DFT results

Compound & Symmetry & Case & Functional & Remark & Surface energy σ [J/m^2] \\
\hline
monoclinic Ba5 O11 Ru2 (130) & C2/c & - & r2SCAN meta-GGA & - & 0.79 \\
trigonal Ca1 Cu2 S2 (0001) & P3̄m1 & - & r2SCAN meta-GGA & - & 0.43 \\
monoclinic La2 O1 S2 (102̄) & P2₁/c & - & r2SCAN meta-GGA & - & 0.73 \\
hexagonal Gd2 Ni3 Si1 (101̄1) & P6₃/mmc & - & r2SCAN meta-GGA & - & 1.45 \\
trigonal ordered In₀.₂₅Ga₀.₇₅Se (011̄7) & P3m1 & - & r²SCAN+rVV10 & may be polar & 0.72 \\
cubic Ga1 Sn1 V6 (210) & Pm3̄ & - & r2SCAN meta-GGA & - & 2.10 \\
hexagonal Al1 B8 Nb1 Ti2 (0001) & P6/mmm & - & r2SCAN meta-GGA & - & 1.45 \\
tetragonal C1 Cr2 Si2 Th1 (001) & P4/mmm & - & r²SCAN+rVV10 & - & 2.16 \\
ZrRhCu & Pnma & (210) surface & r2SCAN meta-GGA & - & 1.64 \\
zincblende GaBi (311) & F4̄3m & - & r2SCAN meta-GGA & - & 0.62 \\
V20FeSi4C7 & Cmm2 & (101) surface & r2SCAN meta-GGA & - & 2.80 \\
monoclinic Ba1 P3 Pt2 (001) & P2₁/c & - & r2SCAN meta-GGA & - & 0.82 \\